1. pyrite-type PdSe2, As dopant on a Pd site (AsPd), 1 in 8: HSE substitution energy E_sub 1.56 eV
2. W3MoS2Se6 (space group Cm), Nb substituting for W (next to 6 Se), 1 in 6: vdW-DF-cx (remark: doubtful: it includes the strain energy of another functional's geometry) substitution energy E_sub -0.92 eV